Crystal & Symmetry & Functional & Calculated least direct gap [eV] \\
\hline
orthorhombic lithium europium fluoride LiEuF₃ & Pnma & r2SCAN & 1.59 \\
tetragonal strontium cobalt oxide Sr₃CoO₅ & I4/mcm & r2SCAN+U & 0.96 \\
monoclinic yttrium(III) telluride & C2/m & HSE06 & 1.94 \\
RbIn5S8 & C2/m & HSE06 & 2.54 \\